Computed values

Q: What does ωB97M-V/SMD//B3LYP-D4 with no outer waters give for [Hf(HO2)2(OH)2(H2O)2] in water (distorted pentagonal bipyramidal, singlet, ligand bound by 2 O and 1 OH, protonated at O and coordinated O; ligand, in any protonation state: peroxide)?
A: The lowest Wiberg bond order from Hf to the ligand's O is 0.58, the highest Wiberg bond order from Hf to the ligand's O is 0.61, the Wiberg bond order from Hf to the ligand's OH is 0.29, the Wiberg bond order of the Hf–hydroxide bond is 0.79 and the Hf–O(H2O) WBI is 0.31.